DFT results

Task: estimate the MACE-MPA-0 (machine-learned potential) result for RhMnZr2 (Cmmm).
Answer: enthalpy of formation -0.47 eV atom⁻¹

Task: estimate the DFT-r2SCAN result for GaGeBi2 (Fm-3m).
Answer: ρ_calc 9.269 g/cm^3, mean nearest-neighbor separation 3.194 Å, a 7.377 Å and mean bond length between the Ge site and its 8 nearest neighbours 3.194 Å